A (10-11) slab of Mo3N2 (molybdenum nitride) (R-3m) (4.9 Å thick film) was studied in r²SCAN, where its workfunction equals 4.49 eV.
Ba2GeTe4 (P21/m) was studied in r²SCAN, where its volume equals 38.9 Å³ per atom.